[detailed balance with unit sticking on rev-vdW-DF2] Mo(110) slab with adsorbed atomic Cl (remark: this method missed its lab check on binding energies): log10(k_des/s⁻¹) at 200 °C = -32.1, log10(k_des/s⁻¹) at 300 °C = -23.9, log10(k_des/s⁻¹) at 400 °C = -18.2
[detailed balance with unit sticking on rev-vdW-DF2] cyclo[CH2CH2CH2CH2CH2CH2CHCH] adsorbed on Ru(0001) (remark: this method missed its lab check on binding energies): log10(k_des/s⁻¹) at 200 °C = -2.1, log10(k_des/s⁻¹) at 300 °C = 1.4, log10(k_des/s⁻¹) at 400 °C = 3.9
[detailed balance with unit sticking on rev-vdW-DF2] SiCl3N(CH3)2* on tetragonal MoSi2(110) (Mo/Si termination) (remark: this method missed its lab check on binding energies): log10(k_des/s⁻¹) at 200 °C = 0.7, log10(k_des/s⁻¹) at 300 °C = 3.7, log10(k_des/s⁻¹) at 400 °C = 5.8
[detailed balance with unit sticking on optB88-vdW//rev-vdW-DF2] HCl on Co/Si-terminated CoSi(100) (remark: the same calculation in rev-vdW-DF2 missed its lab check on binding energies): log10(k_des/s⁻¹) at 200 °C = 10.0, log10(k_des/s⁻¹) at 300 °C = 10.7, log10(k_des/s⁻¹) at 400 °C = 11.2
[detailed balance with unit sticking on rev-vdW-DF2] TiF4 on the Si-terminated C49-TiSi2(021) surface (a < c < b) (remark: this method missed its lab check on binding energies): log10(k_des/s⁻¹) at 200 °C = 12.7, log10(k_des/s⁻¹) at 300 °C = 13.0, log10(k_des/s⁻¹) at 400 °C = 13.2
[detailed balance with unit sticking on r2SCAN+rVV10//rev-vdW-DF2] NO adsorbed on Al-terminated γ-TiAl(110) (remark: the same calculation in rev-vdW-DF2 missed its lab check on binding energies; the slab's lower magnetic state isn't used): log10(k_des/s⁻¹) at 200 °C = -23.7, log10(k_des/s⁻¹) at 300 °C = -16.5, log10(k_des/s⁻¹) at 400 °C = -11.6
[detailed balance with unit sticking on r2SCAN+rVV10//rev-vdW-DF2] 1,3-c-C6H8 adsorbate on Ir(111), chd: 1,3-cyclohexadiene (remark: the same calculation in rev-vdW-DF2 missed its lab check on binding energies): log10(k_des/s⁻¹) at 200 °C = -12.5, log10(k_des/s⁻¹) at 300 °C = -7.1, log10(k_des/s⁻¹) at 400 °C = -3.3
[detailed balance with unit sticking on r2SCAN+rVV10//rev-vdW-DF2] Cu(111) with adsorbed CFCOH (remark: the same calculation in rev-vdW-DF2 missed its lab check on binding energies): log10(k_des/s⁻¹) at 200 °C = -15.4, log10(k_des/s⁻¹) at 300 °C = -9.6, log10(k_des/s⁻¹) at 400 °C = -5.5
[detailed balance with unit sticking on optB88-vdW//rev-vdW-DF2] Ni(CH2CHCH2)Cp adsorbed on Ni/Si-terminated NiSi(010) (axes b < a < c) (remark: the same calculation in rev-vdW-DF2 missed its lab check on binding energies): log10(k_des/s⁻¹) at 200 °C = -4.8, log10(k_des/s⁻¹) at 300 °C = -0.8, log10(k_des/s⁻¹) at 400 °C = 1.9
[detailed balance with unit sticking on optB88-vdW//rev-vdW-DF2] Al(CH3CH(CH2)CH3)2(CH3O) adsorbed on Al-terminated Al3Ta(110) (remark: the same calculation in rev-vdW-DF2 missed its lab check on binding energies; a bond is so stretched that an adsorbate may be little more than its pieces; some starts fell apart, so it may be short-lived): log10(k_des/s⁻¹) at 200 °C = -5.9, log10(k_des/s⁻¹) at 300 °C = -1.5, log10(k_des/s⁻¹) at 400 °C = 1.5
[detailed balance with unit sticking on optB88-vdW//rev-vdW-DF2] CH3CHNC(CH3)NC(CH2)CH3 adsorbed on Ni-terminated δ-Ni2Si(100) (axes b < a < c) (remark: the same calculation in rev-vdW-DF2 missed its lab check on binding energies): log10(k_des/s⁻¹) at 200 °C = -11.0, log10(k_des/s⁻¹) at 300 °C = -5.4, log10(k_des/s⁻¹) at 400 °C = -1.5
[detailed balance with unit sticking on optB88-vdW//rev-vdW-DF2] Rh(111) slab with adsorbed atomic I (remark: the same calculation in rev-vdW-DF2 missed its lab check on binding energies): log10(k_des/s⁻¹) at 200 °C = -20.6, log10(k_des/s⁻¹) at 300 °C = -14.6, log10(k_des/s⁻¹) at 400 °C = -10.3
[detailed balance with unit sticking on optB88-vdW//rev-vdW-DF2] EtCpH adsorbed on Al-terminated RuAl(100), EtCpH: 1-ethylcyclopentadiene (remark: the same calculation in rev-vdW-DF2 missed its lab check on binding energies): log10(k_des/s⁻¹) at 200 °C = 2.1, log10(k_des/s⁻¹) at 300 °C = 4.9, log10(k_des/s⁻¹) at 400 °C = 6.9
[detailed balance with unit sticking on rev-vdW-DF2] AlCpCl2 adsorbed on Al-terminated Al3Ti(110) (remark: this method missed its lab check on binding energies): log10(k_des/s⁻¹) at 200 °C = -5.0, log10(k_des/s⁻¹) at 300 °C = -1.1, log10(k_des/s⁻¹) at 400 °C = 1.6
[detailed balance with unit sticking on RPBE//rev-vdW-DF2] CH3NH2 on Al/Ir-terminated IrAl(110) (remark: the same calculation in rev-vdW-DF2 missed its lab check on binding energies): log10(k_des/s⁻¹) at 200 °C = 12.5, log10(k_des/s⁻¹) at 300 °C = 13.2, log10(k_des/s⁻¹) at 400 °C = 13.7
[detailed balance with unit sticking on RPBE//rev-vdW-DF2] C2H2 on the Si-terminated PtSi(011) surface (axes b < a < c) (remark: the same calculation in rev-vdW-DF2 missed its lab check on binding energies): log10(k_des/s⁻¹) at 200 °C = -2.3, log10(k_des/s⁻¹) at 300 °C = 1.0, log10(k_des/s⁻¹) at 400 °C = 3.3